r2SCAN meta-GGA predicts that AgAlSiO4 in R3c has a mean Bader charge (Ag) of 0.68 e, a mean Bader charge (Al) of 2.59 e, a mean Bader charge (Si) of 3.34 e and a mean Bader charge (O) of -1.65 e.

r2SCAN meta-GGA gives Mn2FeGa3 in Cmce a states at the Fermi level of 0.28 per eV per atom.

r2SCAN meta-GGA predicts that Cr2Ni9Rh in P4/mmm has a states at the Fermi level of 1.08 per eV per atom.

r2SCAN meta-GGA predicts that SrAu3Sc4O12 in Im-3 has a plasma frequency of 0.95 eV, a rms Fermi velocity of 1.04 ×10⁵ m/s, a resistivity times mean free path of 60.2 ×10⁻¹⁶ Ω m² and a spin polarisation of current of -98 %.

r2SCAN meta-GGA gives AgZnF5 in P-1 an electron density of states mass of 5.6 m_e, an effective density of conduction states at 300 K of 3.4e+20 per cm³, a distance to the next conduction band of 0.20 eV, a hole mass of 2.3 m_e, a hole density of states mass of 4.8 m_e and an effective density of valence states at 300 K of 2.6e+20 per cm³.

r2SCAN+rVV10 gives Bi(HF)(BF4)2F in P21/m an electron mass (along b) of 1.2 m_e, an electron mass (along [101]) of 7.8 m_e and an electron mass (at 15° from [10−1]) of 40 m_e.

r2SCAN+rVV10 gives YMgTe2 in Amm2 a volume of 29 Å³/atom.

r2SCAN+U predicts that MgCoSnF6 in P312 has a nearest neighbours (Mg–F) of 1.99 Å, a nearest neighbours (Co–F) of 2.05 Å and a nearest neighbours (Sn–F) of 2.42 Å.

r2SCAN meta-GGA predicts that SrSeO3 in P21/m has a mean Bader charge (Sr) of 1.69 e, a mean Bader charge (Se) of 1.99 e and a mean Bader charge (O) of -1.23 e.

r2SCAN meta-GGA predicts that NiPtCuAl in F-43m has a unscreened plasma energy of free electrons of 6.39 eV, a lowest plasmon of 18.27 eV, a plasmonic quality −ε1/ε2 at 633 nm of 0.26, a sunlight absorbed by an opaque piece of 36 %, a daylight through a 10 nm film of 29 % and a mean interband ε2 from 800 to 2500 nm of 21.

r2SCAN meta-GGA predicts that Ni2Ge in P4/nmm has a mean Bader charge (Ni) of -0.03 e and a mean Bader charge (Ge) of 0.06 e.

r2SCAN+U gives CaLa2Mn3O9 in P-3c1 a volume of 12 Å³/atom.

r2SCAN meta-GGA predicts that CaNb2N4 in Cmcm has a volume of 12 Å³/atom.

r2SCAN meta-GGA gives GdPtSi in I41md a shear modulus of 44.2 GPa, a Young's modulus of 119 GPa, a Poisson ratio of 0.35, a density of 10.3 g/cm³, a hydrostatic bulk modulus of 127 GPa and a universal anisotropy index of 0.09.

HSE06 hybrid DFT gives Zn2GeBr6 in C2/c a calculated band gap of 3.6 eV.

r2SCAN meta-GGA predicts that La2PdCu5 in Cmcm has a permittivity at 633 nm (ε1) of -5.8 and a permittivity at 633 nm (ε2) of 14.